Computed values

Compound	Symmetry	Theory	Remark	Energy relative to the composition-weighted average of NiIn6 and CoIn6 in their P4/mmm forms [meV atom⁻¹]
CoNiIn12	I4/mmm, tetragonal	BEEF-vdW	doubtful: it includes the strain energy of another functional's geometry	0.374